Relaxed structures from a DFT study of interstitial C near the interface of SiO2 on the polar faces of 4H-SiC (model 3)

They can include metastable forms and reference structures, such as a clean host or a free molecule. Learned potentials proposed many of the starting structures, and made any amorphous part.

A periodic cell (C92H8O62Si119, charge +3, net moment 1 μB), relaxed in r2SCAN:
281
Lattice="11.0972 0 0 -0.4268 11.089 0 -0.2774 0.1456 26.3739" pbc="T T T"
C 8.002 0.808 0.642
C 7.112 3.787 0.648
C 4.103 4.525 0.577
C 3.251 7.519 0.568
C 5.483 9.669 0.649
C 0.003 0.069 0.721
C 5.008 1.554 0.665
C 1.952 2.173 0.689
C 10.107 3.029 0.695
C 1.14 5.234 0.71
C 6.284 6.732 0.734
C 9.272 5.988 0.764
C 0.306 8.195 0.751
C 8.475 8.999 0.783
C 2.4 10.464 0.788
Si 9.723 1.287 1.246
Si 3.708 2.792 1.206
Si 2.847 5.766 1.24
Si 6.717 2.056 1.275
Si 0.683 3.528 1.315
Si 8.815 4.268 1.29
Si 5.828 5.006 1.275
Si -0.137 6.474 1.334
Si 7.996 7.224 1.313
Si 4.989 7.968 1.275
Si 1.99 8.669 1.346
Si 7.144 10.206 1.337
Si 4.186 10.915 1.256
Si 10.183 9.456 1.373
Si 1.556 0.558 1.611
C 3.693 2.788 3.137
C 9.698 1.301 3.168
C 6.698 2.047 3.171
C 0.726 3.519 3.196
C 8.826 4.259 3.187
C 5.831 5.004 3.173
C 2.859 5.757 3.157
C -0.123 6.482 3.22
C 7.984 7.238 3.205
C 4.981 7.965 3.179
C 2.01 8.7 3.228
C 7.133 10.184 3.212
C 4.141 10.916 3.172
C 10.142 9.448 3.251
C 1.583 0.571 3.388
Si 6.278 0.326 3.816
Si 8.405 2.535 3.81
Si 5.413 3.282 3.796
Si 2.436 4.029 3.805
Si 10.531 4.757 3.826
Si 7.546 5.497 3.815
Si 4.56 6.239 3.809
Si 1.582 6.966 3.836
Si 9.689 7.715 3.845
Si 6.693 8.455 3.824
Si 3.72 9.196 3.827
Si 8.84 10.679 3.836
Si 3.321 1.078 3.854
Si 0.27 1.822 3.878
Si 0.728 9.91 3.909
C 6.278 0.323 5.711
C 3.302 1.077 5.745
C 8.405 2.537 5.712
C 5.415 3.282 5.705
C 2.435 4.029 5.724
C 10.541 4.754 5.718
C 7.547 5.497 5.719
C 4.56 6.241 5.721
C 1.581 6.978 5.739
C 9.685 7.716 5.739
C 6.689 8.451 5.733
C 3.709 9.202 5.736
C 8.827 10.68 5.726
C 0.283 1.823 5.753
C 0.72 9.936 5.781
Si 6.697 2.048 6.334
Si 8.832 4.262 6.337
Si 5.841 5.004 6.343
Si 2.862 5.75 6.348
Si -0.135 6.471 6.338
Si 4.983 7.961 6.344
Si 1.999 8.708 6.338
Si 7.123 10.177 6.349
Si 4.158 10.931 6.341
Si 1.574 0.597 6.351
Si 9.678 1.312 6.357
Si 3.72 2.803 6.358
Si 0.727 3.542 6.365
Si 7.975 7.217 6.352
Si 10.09 9.449 6.352
C 1.563 0.611 8.236
C 9.689 1.304 8.236
C 6.7 2.041 8.225
C 8.845 4.261 8.225
C 5.838 5.006 8.244
C -0.131 6.463 8.223
C 7.978 7.219 8.245
C 10.077 9.462 8.228
C 7.119 10.162 8.245
C 4.163 10.928 8.223
C 3.715 2.806 8.252
C 0.739 3.546 8.262
C 2.855 5.764 8.291
C 4.971 7.961 8.285
C 1.961 8.74 8.276
Si 7.138 3.766 8.841
Si 3.249 7.5 8.767
Si 0.185 8.192 8.8
Si 2.45 10.525 8.794
Si 10.96 0.083 8.889
Si 7.986 0.801 8.855
Si 4.993 1.567 8.874
Si 2.018 2.321 8.906
Si 10.126 3.023 8.865
Si 4.141 4.514 8.912
Si 1.151 5.259 8.916
Si 9.263 5.982 8.87
Si 6.284 6.721 8.887
Si 8.398 8.936 8.9
Si 5.423 9.688 8.892
C 7.997 0.769 10.728
C 10.15 3 10.745
C 7.159 3.752 10.711
C 0.178 8.188 10.677
C 2.455 10.512 10.666
C 10.978 0.07 10.803
C 4.992 1.528 10.771
C 2.041 2.305 10.819
C 4.143 4.506 10.816
C 1.193 5.259 10.827
C 9.316 5.974 10.762
C 6.311 6.711 10.77
Si 1.845 8.82 10.785
C 8.431 8.91 10.818
C 5.43 9.639 10.787
Si 6.725 2.016 11.304
Si 8.883 4.241 11.326
Si 5.886 4.976 11.347
C 3.266 7.504 11.341
Si 1.591 0.581 11.415
Si 9.666 1.297 11.412
Si 0.738 3.514 11.426
Si 7.158 10.143 11.405
Si 4.172 10.877 11.416
Si 3.759 2.765 11.499
Si -0.087 6.475 11.452
Si 8.041 7.158 11.451
Si 5.124 7.933 11.524
Si 10.116 9.455 11.481
Si 2.861 5.616 11.625
C 2.48 8.289 12.304
C 6.745 1.975 13.114
C 8.947 4.242 13.15
C 5.894 4.962 13.161
C 1.653 0.539 13.292
C 9.646 1.286 13.322
C 0.745 3.493 13.306
C 7.187 10.092 13.279
C 4.22 10.827 13.318
C 0.003 6.487 13.374
C 8.093 7.088 13.373
C 5.144 7.855 13.378
C 10.211 9.434 13.437
C 3.821 2.737 13.479
C 2.914 5.594 13.557
C 2.27 8.611 13.665
Si 6.371 0.312 13.81
Si 0.269 1.758 13.828
Si 3.392 0.98 13.949
Si 8.324 2.634 13.873
Si 5.687 3.271 13.931
Si 10.557 4.747 13.909
Si 7.583 5.244 13.916
Si 6.854 8.334 13.921
Si 4.705 6.104 13.954
Si 9.775 7.67 14.021
Si 8.833 10.66 13.995
Si 2.414 3.833 14.122
Si 0.852 9.959 14.081
Si 1.678 6.843 14.2
Si 4.042 9.128 14.155
C 7.214 3.703 15.135
O 6.5 0.509 15.423
O 0.113 1.772 15.431
O 10.328 4.888 15.535
O 4.942 5.95 15.55
H 9.773 7.67 15.5
O 6.878 8.241 15.541
O 3.414 0.802 15.567
O 8.543 10.712 15.624
O 2.033 3.554 15.73
O 4.421 9.148 15.75
O 1.033 10.195 15.712
O 1.659 7.062 15.805
H 7.227 3.691 16.22
Si 7.212 11.126 16.486
Si 2.394 0.121 16.632
Si 0.964 2.562 16.552
Si 5.762 8.72 16.621
Si 10.554 4.837 17.151
Si 4.828 6.044 17.157
O 1.663 1.374 17.371
Si 1.886 6.658 17.373
O 6.5 9.948 17.36
O 7.965 1.262 17.459
O -0.128 3.306 17.478
O 3.291 5.928 17.565
O 5.416 7.494 17.601
O 0.741 5.618 17.69
O 5.59 4.811 17.823
O 2.721 10.479 17.833
O 9.36 5.539 17.982
O 1.792 7.812 18.481
Si 7.65 1.663 18.98
O 7.086 3.17 19.088
Si 5.753 4.066 19.251
Si 9.597 6.272 19.442
O 10.47 7.654 19.44
Si 2.574 10.511 19.453
O 4.482 3.134 19.612
O 6.58 0.651 19.679
O 9.049 1.592 19.789
Si 0.865 8.22 19.762
O 3.828 9.598 19.934
O 1.141 9.825 19.856
O 8.128 6.651 19.966
O 3.064 0.923 20.07
O 10.373 5.161 20.349
O 5.949 5.192 20.389
O 5.846 7.844 20.533
Si 3.863 2.159 20.761
Si 6.751 6.536 20.793
Si 4.763 8.921 21.065
O 1.299 7.622 21.212
Si 6.305 0.575 21.29
Si 9.07 1.692 21.393
O 5.054 1.523 21.659
O 2.956 3.045 21.76
Si 10.349 4.488 21.816
O 5.588 10.141 21.764
O 9.391 3.192 21.855
O 10.161 0.676 22.01
O 7.631 1.198 21.987
O 2.783 5.704 22.094
O 3.779 8.141 22.077
Si 2.438 7.275 22.304
O 0.696 4.114 22.408
O 7.132 6.397 22.367
Si 2.294 4.247 22.599
O 9.678 5.569 22.799
O 8.696 9.648 23.23
Si 8.279 6.008 23.42
Si 9.478 11.052 23.418
O 1.982 7.593 23.874
O -0.148 10.973 24.11
O 2.686 4.198 24.2
O 8.664 7.293 24.312
Si 8.03 8.745 24.394
O 9.04 0.836 24.47
O 7.778 4.932 24.497
O 6.423 8.62 24.516
O 7.14 2.449 24.64
O 5.269 4.149 24.586
O 5.948 11.119 24.642
O 3.923 9.145 24.68
O 4.077 6.43 24.752
Si 3.155 7.747 25.02
Si 3.904 4.842 25.068
Si 7.584 1.007 25.151
Si 6.751 3.899 25.157
Si 5.363 9.694 25.155
Si 0.756 0.395 25.536
O 1.38 1.965 25.698
O 8.514 9.456 25.766
O 1.759 10.65 25.786
H 4.739 1.681 25.939
H 9.857 3.207 25.97
H 0.811 5.375 25.984
H 9.021 6.155 26.049
H 6.023 6.878 26.012
H 0.022 8.344 26.026

A periodic cell (C92H8O62Si119, charge +3, net moment 1 μB), relaxed in r2SCAN:
281
Lattice="11.0972 0 0 -0.4268 11.089 0 -0.2774 0.1456 26.3739" pbc="T T T"
C 4.132 4.505 0.581
C 3.278 7.5 0.568
C 0.032 0.046 0.728
C 8.033 0.787 0.651
C 5.039 1.532 0.669
C 1.982 2.151 0.697
C 10.135 3.003 0.705
C 7.142 3.765 0.653
C 1.167 5.209 0.717
C 6.315 6.711 0.735
C 5.514 9.65 0.656
C 9.302 5.964 0.77
C 0.334 8.172 0.76
C 8.506 8.98 0.792
C 2.428 10.442 0.791
Si 3.738 2.767 1.208
Si 2.874 5.745 1.242
Si 9.753 1.262 1.26
Si 6.747 2.033 1.284
Si 0.71 3.503 1.324
Si 8.846 4.244 1.299
Si 5.858 4.984 1.277
Si -0.108 6.45 1.343
Si 8.028 7.203 1.317
Si 5.019 7.947 1.276
Si 7.175 10.186 1.348
Si 4.215 10.893 1.262
Si 2.018 8.648 1.354
Si 10.214 9.434 1.387
Si 1.584 0.533 1.62
C 3.725 2.759 3.137
C 9.73 1.273 3.185
C 6.73 2.021 3.18
C 0.752 3.491 3.205
C 8.859 4.234 3.197
C 5.865 4.979 3.172
C 2.888 5.732 3.157
C -0.094 6.459 3.229
C 8.019 7.215 3.209
C 5.014 7.943 3.176
C 2.04 8.677 3.235
C 7.168 10.163 3.225
C 4.172 10.891 3.178
C 10.176 9.424 3.264
C 1.613 0.542 3.398
Si 6.306 0.299 3.83
Si 8.438 2.509 3.82
Si 5.443 3.256 3.795
Si 2.466 3.999 3.797
Si 10.563 4.736 3.837
Si 7.579 5.474 3.816
Si 4.594 6.216 3.799
Si 1.612 6.944 3.843
Si 6.727 8.432 3.826
Si 3.75 9.171 3.835
Si 3.35 1.048 3.863
Si 0.304 1.791 3.894
Si 9.723 7.695 3.858
Si 0.76 9.883 3.931
Si 8.876 10.65 3.86
C 6.303 0.293 5.729
C 8.439 2.51 5.724
C 5.445 3.253 5.703
C 2.466 3.991 5.704
C 10.576 4.737 5.735
C 7.582 5.474 5.72
C 4.599 6.214 5.701
C 1.615 6.952 5.744
C 6.726 8.427 5.728
C 3.743 9.173 5.736
C 3.33 1.043 5.756
C 0.321 1.786 5.775
C 9.719 7.697 5.755
C 0.759 9.903 5.806
C 8.871 10.646 5.758
Si 6.726 2.02 6.336
Si 3.749 2.768 6.349
Si 8.865 4.24 6.34
Si 5.873 4.978 6.328
Si 2.902 5.711 6.308
Si 5.02 7.935 6.337
Si 1.613 0.554 6.391
Si 9.712 1.284 6.375
Si 0.762 3.512 6.355
Si -0.101 6.467 6.356
Si 8.008 7.199 6.353
Si 2.043 8.678 6.379
Si 10.143 9.413 6.41
Si 7.157 10.148 6.359
Si 4.175 10.894 6.365
C 6.724 2.017 8.226
C 3.741 2.763 8.244
C 8.876 4.247 8.232
C 5.872 4.977 8.229
C 2.919 5.691 8.207
C 8.01 7.203 8.248
C 5.013 7.925 8.244
C 1.605 0.558 8.294
C 9.719 1.284 8.259
C 0.771 3.514 8.262
C -0.108 6.473 8.261
C 2.039 8.694 8.282
C 10.154 9.41 8.307
C 7.154 10.137 8.257
C 4.165 10.889 8.257
Si 7.164 3.745 8.828
Si 1.184 5.259 8.797
Si 3.292 7.436 8.8
Si 10.987 0.054 8.925
Si 8.008 0.781 8.856
Si 5.013 1.528 8.864
Si 2.049 2.283 8.903
Si 10.152 3.01 8.863
Si 4.174 4.468 8.869
Si 9.289 5.977 8.866
Si 6.308 6.703 8.851
Si 8.445 8.917 8.915
Si 5.439 9.652 8.871
Si 2.46 10.413 8.902
Si 0.352 8.174 8.957
C 1.921 6.651 10.264
C 7.997 0.772 10.734
C 7.176 3.748 10.699
C 6.294 6.7 10.741
C 10.97 0.087 10.844
C 5 1.518 10.756
C 2.056 2.308 10.825
C 10.178 3.035 10.752
C 4.177 4.451 10.789
C 1.289 5.382 10.813
C 9.303 5.992 10.766
C 3.161 7.313 10.843
C 8.428 8.913 10.838
C 5.399 9.617 10.767
C 2.444 10.42 10.809
C 0.277 8.267 10.898
Si 6.724 2.019 11.294
Si 8.881 4.254 11.326
Si 5.904 4.965 11.327
Si 9.662 1.309 11.436
Si 0.758 3.484 11.45
Si 5.048 7.899 11.421
Si 7.133 10.14 11.398
Si 4.162 10.888 11.407
Si 1.585 0.573 11.455
Si 3.78 2.741 11.492
Si -0.183 6.565 11.527
Si 8.004 7.177 11.454
Si 10.092 9.489 11.547
Si 1.96 8.788 11.558
Si 3.014 5.556 11.684
C 6.711 2.007 13.102
C 8.903 4.265 13.144
C 5.855 4.991 13.141
C 1.595 0.601 13.332
C 0.718 3.546 13.305
C 5.001 7.881 13.273
C 7.122 10.124 13.268
C 4.179 10.889 13.284
C 9.604 1.317 13.353
C -0.071 6.499 13.405
C 8.012 7.122 13.378
C 2.068 8.733 13.449
C 3.791 2.779 13.471
C 2.879 5.665 13.541
C 10.129 9.482 13.504
Si 6.311 0.347 13.792
Si 3.351 1.022 13.948
Si 0.225 1.802 13.859
Si 8.278 2.663 13.878
Si 5.653 3.301 13.921
Si 10.498 4.767 13.919
Si 7.536 5.271 13.912
Si 4.67 6.145 13.935
Si 6.731 8.375 13.867
Si 9.691 7.708 14.05
Si 3.846 9.18 13.992
Si 8.754 10.685 14.025
Si 2.39 3.886 14.116
Si 1.636 7.014 14.085
Si 0.777 10.017 14.104
C 7.166 3.735 15.129
O 6.423 0.576 15.4
O 0.067 1.883 15.461
O 10.205 4.836 15.533
O 4.921 5.952 15.521
H 9.693 7.653 15.528
O 6.676 8.271 15.482
O 3.401 0.84 15.562
O 4.21 9.149 15.609
O 8.429 10.708 15.645
O 2.034 3.611 15.719
O 1.749 7.223 15.7
O 0.997 10.246 15.732
H 7.174 3.727 16.215
Si 5.532 8.767 16.53
Si 7.086 11.138 16.482
Si 2.388 0.16 16.634
Si 0.975 2.631 16.569
Si 10.494 4.884 17.136
Si 4.73 6.059 17.127
Si 1.862 6.753 17.262
O 6.28 9.979 17.295
O 1.666 1.425 17.364
O 7.891 1.244 17.468
O -0.049 3.415 17.534
O 0.606 5.838 17.502
O 3.182 5.868 17.463
O 5.196 7.56 17.541
O 5.533 4.883 17.846
O 2.728 10.52 17.827
O 9.308 5.522 18.026
O 1.83 7.846 18.439
Si 7.607 1.683 18.983
O 7.054 3.197 19.046
Si 5.735 4.106 19.255
O 10.504 7.653 19.424
Si 9.615 6.281 19.463
Si 2.589 10.529 19.451
O 4.474 3.171 19.639
O 6.542 0.683 19.698
Si 0.901 8.225 19.735
O 9.013 1.61 19.781
O 1.159 9.832 19.845
O 3.841 9.612 19.928
O 8.168 6.678 20.031
O 3.078 0.938 20.072
O 10.419 5.169 20.346
O 5.977 5.215 20.4
O 5.873 7.87 20.52
Si 3.861 2.176 20.776
Si 6.768 6.561 20.817
Si 4.78 8.935 21.058
O 1.346 7.62 21.18
Si 6.293 0.596 21.313
Si 9.068 1.694 21.387
O 5.046 1.547 21.688
O 2.933 3.042 21.769
O 9.414 3.192 21.84
Si 10.361 4.495 21.814
O 5.587 10.158 21.773
O 10.155 0.667 21.997
O 7.63 1.216 21.994
O 2.802 5.699 22.096
O 3.808 8.136 22.066
Si 2.466 7.273 22.293
O 0.697 4.138 22.443
O 7.112 6.421 22.399
Si 2.297 4.252 22.616
O 9.659 5.579 22.768
O 8.73 9.634 23.238
Si 8.277 6.01 23.428
Si 9.501 11.047 23.414
O 2.011 7.591 23.864
O -0.122 10.981 24.102
O 2.703 4.194 24.21
O 8.687 7.28 24.33
Si 8.061 8.736 24.405
O 9.063 0.824 24.47
O 7.795 4.918 24.497
O 6.453 8.611 24.52
O 7.165 2.432 24.648
O 5.291 4.13 24.592
O 5.973 11.107 24.649
O 3.952 9.131 24.684
O 4.101 6.416 24.753
Si 3.18 7.734 25.019
Si 3.929 4.828 25.074
Si 7.61 0.991 25.16
Si 6.775 3.881 25.164
Si 5.391 9.68 25.162
Si 0.781 0.378 25.54
O 1.406 1.946 25.706
O 8.543 9.447 25.777
O 1.782 10.629 25.79
H 4.774 1.658 25.944
H 9.883 3.176 25.98
H 0.833 5.347 25.992
H 6.057 6.857 26.014
H 0.047 8.322 26.035
H 9.054 6.127 26.055

A periodic cell (C92H8O62Si119, charge +3, net moment 1 μB), relaxed in r2SCAN:
281
Lattice="11.0972 0 0 -0.4268 11.089 0 -0.2774 0.1456 26.3739" pbc="T T T"
C 4.112 4.5 0.58
C 3.254 7.495 0.566
C 0.009 0.043 0.726
C 8.009 0.78 0.657
C 5.019 1.527 0.669
C 1.96 2.148 0.689
C 10.109 2.999 0.703
C 7.121 3.761 0.657
C 1.142 5.205 0.712
C 6.29 6.706 0.743
C 5.49 9.644 0.659
C 9.274 5.961 0.774
C 0.309 8.169 0.755
C 8.479 8.974 0.792
C 2.406 10.44 0.789
Si 3.718 2.762 1.204
Si 2.851 5.738 1.236
Si 9.73 1.257 1.26
Si 6.726 2.029 1.286
Si 0.684 3.498 1.318
Si 8.822 4.24 1.302
Si 5.836 4.978 1.279
Si -0.134 6.446 1.338
Si 8.002 7.2 1.323
Si 4.992 7.941 1.272
Si 1.994 8.645 1.346
Si 4.192 10.889 1.26
Si 10.187 9.43 1.379
Si 7.149 10.179 1.351
Si 1.562 0.533 1.613
C 3.706 2.752 3.134
C 9.706 1.267 3.184
C 6.708 2.016 3.184
C 0.726 3.485 3.197
C 8.836 4.23 3.2
C 5.842 4.974 3.18
C 2.862 5.723 3.154
C -0.121 6.454 3.222
C 7.991 7.211 3.221
C 4.986 7.935 3.184
C 2.013 8.674 3.231
C 7.139 10.154 3.235
C 4.15 10.887 3.181
C 10.147 9.419 3.256
C 1.593 0.543 3.389
Si 6.283 0.298 3.837
Si 8.418 2.504 3.825
Si 5.421 3.25 3.804
Si 2.439 3.983 3.791
Si 10.541 4.731 3.839
Si 7.558 5.468 3.826
Si 4.564 6.201 3.79
Si 1.582 6.936 3.833
Si 6.699 8.426 3.827
Si 3.72 9.172 3.819
Si 3.327 1.045 3.865
Si 0.28 1.787 3.891
Si 9.7 7.69 3.861
Si 0.727 9.889 3.914
Si 8.851 10.646 3.859
C 6.283 0.29 5.736
C 8.422 2.506 5.726
C 5.429 3.254 5.713
C 2.439 3.966 5.686
C 10.558 4.731 5.735
C 7.564 5.47 5.728
C 4.559 6.194 5.722
C 1.585 6.945 5.724
C 3.705 9.174 5.75
C 3.316 1.033 5.759
C 0.299 1.776 5.767
C 9.694 7.692 5.756
C 6.685 8.416 5.773
C 0.719 9.913 5.775
C 8.839 10.638 5.753
Si 4.961 7.918 6.207
Si 6.714 2.02 6.348
Si 2.839 5.674 6.304
Si 1.976 8.682 6.341
Si 1.593 0.551 6.391
Si 9.695 1.276 6.377
Si 3.73 2.764 6.356
Si 0.737 3.497 6.366
Si 8.853 4.234 6.353
Si 5.865 4.974 6.352
Si -0.119 6.457 6.369
Si 7.995 7.184 6.374
Si 10.113 9.415 6.401
Si 7.134 10.155 6.379
Si 4.165 10.899 6.385
C 6.721 2.015 8.233
C 3.734 2.768 8.242
C 8.87 4.245 8.238
C 5.861 4.996 8.244
C 2.826 5.633 8.169
C 1.94 8.72 8.203
C 1.603 0.55 8.287
C 9.712 1.269 8.251
C 0.745 3.485 8.255
C -0.1 6.471 8.265
C 8.003 7.211 8.257
C 10.117 9.428 8.293
C 7.143 10.127 8.265
C 4.164 10.879 8.271
Si 2.99 7.347 8.712
C 4.849 7.881 8.742
Si 7.163 3.746 8.847
Si 10.99 0.058 8.937
Si 8.016 0.786 8.877
Si 5.009 1.543 8.882
Si 2.042 2.276 8.918
Si 10.141 2.988 8.878
Si 4.153 4.484 8.88
Si 1.141 5.193 8.897
Si 9.303 5.971 8.893
Si 0.276 8.205 8.935
Si 8.44 8.921 8.944
Si 2.453 10.403 8.907
Si 6.366 6.669 8.955
Si 5.465 9.72 8.97
C 4.281 7.711 10.221
C 2.987 7.349 10.551
C 8.067 0.811 10.746
C 7.191 3.756 10.706
C -0.077 0.072 10.848
C 5.022 1.553 10.762
C 2.078 2.291 10.824
C 10.179 2.995 10.755
C 4.182 4.526 10.777
C 1.189 5.211 10.799
C 9.396 5.969 10.773
C 6.529 6.672 10.812
C 5.583 9.79 10.834
C 2.499 10.392 10.804
C 0.326 8.217 10.86
C 8.496 8.918 10.862
Si 6.758 2.031 11.307
Si 8.915 4.243 11.328
Si 0.759 3.497 11.428
Si 5.931 4.982 11.353
Si 7.269 10.218 11.449
Si 4.212 10.922 11.434
Si 1.643 0.567 11.453
Si 9.719 1.313 11.454
Si 3.792 2.793 11.484
Si 2.851 5.633 11.494
Si -0.041 6.468 11.482
Si 8.172 7.148 11.503
Si 5.477 8.042 11.49
Si 1.992 8.738 11.508
Si 10.175 9.46 11.55
C 6.755 2.006 13.112
C 8.941 4.26 13.141
C 5.902 4.991 13.155
C 1.652 0.601 13.329
C 0.748 3.526 13.299
C 5.091 7.897 13.265
C 7.204 10.13 13.31
C 4.23 10.905 13.296
C 9.66 1.312 13.375
C 2.906 5.696 13.414
C -0.013 6.49 13.396
C 8.103 7.119 13.418
C 2.128 8.724 13.407
C 3.831 2.799 13.455
C 10.204 9.474 13.506
Si 6.369 0.349 13.81
Si 3.4 1.044 13.944
Si 0.285 1.808 13.87
Si 8.326 2.662 13.886
Si 5.69 3.306 13.926
Si 10.547 4.761 13.907
Si 7.586 5.267 13.924
Si 4.677 6.144 13.869
Si 6.824 8.37 13.91
Si 1.695 7.007 14.046
Si 3.901 9.183 13.963
Si 2.424 3.921 14.059
Si 9.789 7.695 14.069
Si 0.854 10.012 14.089
Si 8.835 10.682 14.057
C 7.209 3.732 15.136
O 6.487 0.571 15.416
O 0.143 1.884 15.477
O 10.204 4.809 15.519
O 4.856 5.968 15.477
H 9.806 7.668 15.549
O 6.733 8.242 15.517
O 3.466 0.871 15.559
O 4.266 9.151 15.583
O 2.093 3.658 15.68
O 1.854 7.234 15.661
O 1.078 10.256 15.719
O 8.498 10.688 15.678
H 7.219 3.721 16.222
Si 5.562 8.752 16.53
Si 7.141 11.114 16.497
Si 2.451 0.185 16.622
Si 1.062 2.67 16.552
Si 10.52 4.897 17.111
Si 4.708 6.046 17.088
Si 1.885 6.777 17.226
O 6.314 9.959 17.3
O 1.754 1.466 17.356
O 0.568 5.942 17.421
O 7.939 1.219 17.487
O 0.059 3.466 17.53
O 3.171 5.853 17.484
O 5.191 7.539 17.523
O 5.521 4.861 17.79
O 2.773 10.533 17.823
O 9.329 5.485 18.033
O 1.853 7.864 18.414
Si 7.619 1.685 18.983
O 7.047 3.192 19.014
Si 5.73 4.107 19.209
O 10.523 7.645 19.412
Si 2.604 10.532 19.441
Si 9.632 6.273 19.452
O 4.473 3.176 19.624
O 6.558 0.683 19.704
Si 0.919 8.228 19.706
O 9.015 1.643 19.799
O 1.169 9.838 19.824
O 3.847 9.61 19.937
O 8.185 6.684 20.018
O 3.086 0.937 20.073
O 5.978 5.23 20.342
O 10.426 5.173 20.36
O 5.894 7.881 20.527
Si 3.867 2.182 20.763
Si 6.778 6.558 20.79
Si 4.791 8.938 21.061
O 1.37 7.625 21.154
Si 6.296 0.603 21.315
Si 9.061 1.712 21.403
O 5.052 1.56 21.682
O 2.938 3.044 21.762
Si 10.364 4.502 21.825
O 5.587 10.166 21.782
O 9.407 3.205 21.872
O 10.144 0.675 22.008
O 7.626 1.223 22.009
O 2.806 5.697 22.095
O 3.826 8.13 22.074
Si 2.474 7.274 22.276
O 0.7 4.133 22.447
O 7.116 6.382 22.375
Si 2.3 4.25 22.608
O 9.675 5.587 22.791
O 8.698 9.634 23.238
Si 8.273 5.998 23.42
Si 9.477 11.043 23.415
O 2.002 7.588 23.848
O -0.146 10.962 24.105
O 2.698 4.19 24.207
O 8.653 7.275 24.328
Si 8.029 8.731 24.399
O 9.047 0.816 24.482
O 7.794 4.907 24.497
O 6.422 8.605 24.519
O 5.284 4.138 24.593
O 7.146 2.426 24.658
O 3.924 9.136 24.69
O 5.951 11.104 24.656
O 4.089 6.417 24.759
Si 3.159 7.732 25.009
Si 3.918 4.828 25.071
Si 7.591 0.984 25.164
Si 6.765 3.881 25.163
Si 5.367 9.677 25.161
Si 0.756 0.373 25.535
O 1.384 1.942 25.7
O 8.509 9.44 25.776
O 1.762 10.629 25.788
H 4.758 1.65 25.944
H 9.851 3.173 25.977
H 0.811 5.344 25.987
H 6.035 6.853 26.021
H 0.023 8.319 26.03
H 9.014 6.127 26.058
